When an interstitial H2O (molecular or as 2 OH) in a-In-Ga-Zn-O with In:Ga:Zn = 1:4:1 (E_F at the CBM, relative to gas-phase H2O) is calculated with HISS (remark: a learned potential made the glass; not checked against measurements, and a related check on crystals missed; without dispersion), the site-to-site standard deviation of the formation energy at void-adjacent sites for the dissociated form (two OH), q = 0 is 0.44 eV and the std. dev. of E_form over void-side sites for the whole molecule at q = 0 is 0.27 eV.
We ran r²SCAN on HfC [Fm-3m] (tensile axis ∥ [100], all other σ_ij = 0) and found that its true axial stress σ_t under 1% tensile strain is 4.69 GPa, its true axial stress σ_t under 2.5% tensile strain is 10.8 GPa, its true axial stress σ_t under 5% tensile strain is 18.8 GPa and its true axial stress σ_t under 7.5% tensile strain is 24.6 GPa.
When CH2CHCH adsorbed on Si-terminated MnP-type RhSi(011) (axes b < a < c) precovered with 10.1 Si per nm² (1.58 nm² cell) is calculated with optB88-vdW//rev-vdW-DF2 (remark: the same calculation in rev-vdW-DF2 missed its lab check on clean surfaces; the search may have missed a lower arrangement of the layer), the formation energy (reference species: CH4(g), H2(g)) is 2.07 eV and the adsorption energy penalty vs. the clean surface (positive = weaker binding) is -0.46 eV.
When a potassium-for-yttrium substitution in YAG (Y3Al5O12) [Ia-3d] is calculated with r²SCAN, the Q_Bader(K), q = -2 is 0.79 e.
When CuAl2 [I4/mcm] (C16-type, [110] tensile loading, transverse and shear stresses relaxed) is calculated with r²SCAN (remark: past the first instability in r2SCAN), the volume change at 5% tensile strain is 2.2 %, the volume change at 7.5% tensile strain is 3.5 %, the volume change at 10% tensile strain is 5.0 % and the volume change at 12.5% tensile strain is 6.4 %.
We ran r2SCAN+rVV10//rev-vdW-DF2 on the elementary step H2O2* → OOH* + H* on (CH3)3CN-covered Mo(110) with 2.9 preadsorbed (CH3)3CN per nm² (simulation cell of 1.75 nm² in the surface plane) (remark: the same calculation in rev-vdW-DF2 missed its lab check on clean surfaces' barriers; only an estimate, as no saddle converged; a reactant or product has no intact minimum) and found that its transition-state energy referenced to the vapour-phase reactant is -1.02 eV.
When the reaction O-VOCl2* + H2O + H2O → O-VOCl(OH)* + HCl + H2O (co-reactant's ligand exchange; following O-H* + VOCl3 → O-VOCl2* + HCl; the grafted V is bonded to one O of the surface) on α-cristobalite SiO2(101) with 4.9 single silanols per nm² (1.63 nm² cell) is calculated with RPBE//r2SCAN+rVV10 (remark: r2SCAN+rVV10 missed its lab check on barriers), the barrier height referenced to the adsorbed state is 0.53 eV, the energy of the transition state above the separated reactants is 0.27 eV, the backward barrier from the adsorbed products is 0.24 eV and the overall kinetic barrier for reaction and desorption (largest cumulative climb between any state and a later one) is 0.53 eV.
We ran rev-vdW-DF2 on dimethylaluminum isopropoxide on clean Cu(100) (molecular adsorption, coverage 0.99 nm⁻²) (remark: the same calculation in r2SCAN+rVV10 missed its lab check; counts from the monomer, though the vapour can be largely dimers) and found that its ΔE_ads (negative means binding) is -1.40 eV.
When an O atom (bonded to 1 Ga and 2 Zn; 2.46 Å from the defect) at an O vacancy holding one H (charge +1; as H on metal; the missing O was bonded to 2 Ga and 2 Zn; nearest metals Zn at 1.8 Å, Ga at 1.9 Å, Ga at 2.4 Å, Zn at 2.4 Å and Ga at 3.5 Å) in amorphous mixed oxide of indium, gallium and zinc in the atomic proportions 1:3:6 is calculated with r²SCAN (remark: such values missed their lab check; a learned potential made the glass), the nuclear quadrupole coupling constant C_Q of ¹⁷O is 3.86 MHz and the EFG tensor asymmetry is 0.77.
We ran binary-encounter-Bethe (BEB) theory on Hartree-Fock orbitals with an ωB97M-V threshold on gaseous ZnEt2(OH2) (name: aquadiethylzinc) (remark: this method missed its lab check) and found that its maximum total electron-impact ionization cross section is 16.7 Å².
When an In atom (bonded to 5 O; 3.99 Å from the defect) at an O vacancy (charge 0; the missing O was bonded to 2 In and 1 Ga; nearest metals Ga at 1.5 Å, In at 1.8 Å, In at 2.3 Å, Ga at 3.4 Å and Ga at 3.4 Å) in amorphous In-Ga-O with In:Ga = 1:2 is calculated with HSE06 on r2SCAN geometries (remark: such values missed their lab check, which had only other elements; a learned potential made the glass), the ¹¹⁵In nuclear quadrupole coupling constant (C_Q) is 170 MHz.
We ran PBEsol on the band of the antisymmetric C-H stretch of CH3 bonded to Ge (2 modes per cell) at the reacting site after the step GeH3CH3(g) → GeH2CH3* + H* (at the two atoms of one dimer (bare Si and bare Si)) on clean Si(001)-(2×1) surface (lateral cell size 2.4 nm²) (remark: not checked against measurements; the product may have lower forms; rough, from few k-points) and found that its in-plane IR intensity per cell (x + y) is 3.1 km/mol.
We ran r²SCAN on an In atom (bonded to 4 O; to 5 O without the defect; 2.36 Å from the defect) at an O vacancy (charge 0; the missing O was bonded to 2 In, 1 Ga and 1 Zn; nearest metals Zn at 1.6 Å, Ga at 1.7 Å, In at 2.4 Å, In at 2.6 Å and In at 3.5 Å) in amorphous mixed oxide of indium, gallium and zinc in the atomic proportions 2:3:1 (remark: such values missed their lab check, which had only other elements; a learned potential made the glass) and found that its ¹¹⁵In nuclear quadrupole coupling constant (C_Q) is -299 MHz and its EFG tensor asymmetry is 0.64.
We ran ωB97M-V//ωB97X-D3(BJ) on the gas-phase protonolysis Ti(CH3CH(CH3)O)4 + CH3OH → Ti(CH3CH(CH3)O)3(CH3O) + CH3CH(CH3)OH (remark: this method missed its lab check on activation energies; the saddle lies below the separated products) and found that its 298 K activation enthalpy for the singlet channel measured from the separated-reactant asymptote is 1.9 kJ/mol.
We ran LAK on r2SCAN geometries on an O atom (bonded to 1 Ga and 3 Zn; 3.98 Å from the defect) at an O vacancy holding one H (charge -1; as H on metal; the missing O was bonded to 1 Ga and 3 Zn; nearest metals Ga at 1.7 Å, Zn at 1.9 Å, Zn at 2.1 Å, Zn at 2.3 Å and Ga at 3.5 Å) in amorphous Ga-Zn-O with Ga:Zn = 1:2 (remark: such values missed their lab check; a learned potential made the glass; metals trap two of the electrons, and in HSE06 such forms are almost never as stable as charge +1) and found that its nuclear quadrupole coupling constant C_Q of ¹⁷O is -2.59 MHz.
When the reaction CH3OH* → CH3* + OH* on Rh(111) precovered with 1.3 hfac per nm² (1.57 nm² cell, hfac: hexafluoroacetylacetonate) is calculated with rev-vdW-DF2 (remark: this method missed its lab check on clean surfaces' barriers; the barrier may be too high, as the path starts above the reactants' lowest state; the clean surface's cell may differ in width), the ΔE_a,app (covered − clean), with gas-phase reference states is -0.17 eV.
We ran HSE06 on r2SCAN geometries on an In atom (with a share of the trapped electrons; neighbours O at 2.20, 2.23, 2.25 and 2.28 Å; nearest metal Zn at 2.56 Å; 2.7 Å from the defect) at interstitial H (charge -1; as a hydroxyl; nearest metals Zn at 2.5 Å, Zn at 2.7 Å, In at 2.7 Å, In at 3.0 Å and In at 3.0 Å) in amorphous In-Zn-O with In:Zn = 2:1 (remark: such values missed their lab check, which had only other elements; a learned potential made the glass; the structure isn't a minimum in HSE06; it may ionize in a larger cell; metals trap two of the electrons, and in HSE06 such forms are almost never as stable as charge +1; includes a lasting rearrangement of the glass) and found that its ¹¹⁵In nuclear quadrupole coupling constant (C_Q) is -338 MHz and its EFG tensor asymmetry is 0.30.
When an O atom (bonded to 3 In and 1 Ga; 3.78 Å from the defect) at an O vacancy holding one H (charge -1; as H on metal; the missing O was bonded to 3 In and 1 Ga; nearest metals In at 1.9 Å, In at 2.0 Å, Ga at 2.1 Å, In at 2.7 Å and Ga at 3.7 Å) in amorphous In-Ga-O with In:Ga = 3:1 is calculated with r²SCAN (remark: such values missed their lab check; a learned potential made the glass; it may ionize in a larger cell; metals trap two of the electrons, and in HSE06 such forms are almost never as stable as charge +1), the nuclear quadrupole coupling constant C_Q of ¹⁷O is -2.07 MHz and the EFG tensor asymmetry is 0.08.
We ran a collision-limit estimate on ωB97M-V//PBE0-D3(BJ) on the gas-phase reaction LaCp2H → LaCp2 + H (remark: not checked against measurements) and found that its log10 of the upper-bound first-order rate constant (s⁻¹) in the high-pressure limit at 200 °C is -16.0, its log10 of the upper-bound first-order rate constant (s⁻¹) in the high-pressure limit at 300 °C is -10.3 and its log10 of the upper-bound first-order rate constant (s⁻¹) in the high-pressure limit at 400 °C is -6.2.
We ran binary-encounter-Bethe (BEB) theory on Hartree-Fock orbitals with an ωB97M-V threshold on gaseous CoMe(CO)3 (name: tricarbonyl(methyl)cobalt) (remark: not checked against measurements; its ionization threshold is unsure; a ground state's spin is unsure) and found that its total electron impact ionisation cross-section at 8 eV is 0.0334 Å², its total electron impact ionisation cross-section at 10 eV is 0.224 Å², its total electron impact ionisation cross-section at 12 eV is 0.620 Å², its total electron impact ionisation cross-section at 15 eV is 1.43 Å² and its total electron impact ionisation cross-section at 20 eV is 3.29 Å².
We ran LAK ΔSCF on r2SCAN geometries on an O atom (neighbours In at 2.14 Å (which has 5 O), In at 2.20 Å (5 O), In at 2.25 Å (4 O), In at 2.40 Å (6 O); 2.35 Å from the defect) at an O vacancy holding one H (charge -1; as H on metal; the missing O was bonded to 2 In and 1 Ga; nearest metals Ga at 1.5 Å, In at 2.0 Å, In at 2.6 Å, In at 3.2 Å and Ga at 3.2 Å) in amorphous In-Ga-O with In:Ga = 2:1 (remark: not checked against measurements; a learned potential made the glass; it may ionize in a larger cell; metals trap two of the electrons, and in HSE06 such forms are almost never as stable as charge +1; without the cell's charged background, about 0.2 eV higher per unit of positive charge) and found that its O 1s BE shift vs. mean O BE of the defect-free film is 0.03 eV.
We ran HSE06 on migration of the sulfur interstitial in argutite (GeO2) (path: the lowest for long-range travel along one line, charge 0) (remark: not checked against measurements) and found that its E_mig is 0.79 eV.
We ran PBEsol on a rutile TiO2 supercell (16 formula units) with 1 Bi and 1 Ta substituting for Ti atoms (most stable configuration found, cell and ions fully relaxed, P1 symmetry, ideal rutile axes (a ≤ b)) (remark: not checked against measurements; the rutile cell can't hold a distortion that may lower it) and found that its unit-cell edge length a is 4.646 Å, its lattice constant b is 4.647 Å, its c is 2.995 Å, its cell volume per formula unit is 32.32 Å^3 and its maximum deviation of the cell angles from 90° is 0.6 °.
We ran HSE06 on r2SCAN+rVV10 geometries on polar orthorhombic (Pca21) HfO2 with Mg on 6.25% of the cation sites and compensating vacancies on 3.12% of the O sites ((111) film at 0% biaxial strain, one quasi-random Hf30Mg2O62 cell, uniform polarization reversal with the polar and spacer layers swapping roles) (remark: not checked against measurements; the band's highest image may be no saddle; another path to the same state is lower) and found that its energy barrier for polarization reversal is 69.6 meV per formula unit.